Computed values

gaseous Co(MeCp)(CO), name: carbonyl(methylcyclopentadienyl)cobalt by ωB97X-D3(BJ) -> net Hirshfeld charge on the Co atom 0.14 e, Hirshfeld charge on the MeCp ligand -0.12 e, sum of Hirshfeld atomic charges over the CO ligand -0.03 e, Hirshfeld spin density on Co 1.88, MeCp spin population (Hirshfeld) 0.14, carbonyl ligand Hirshfeld spin population -0.02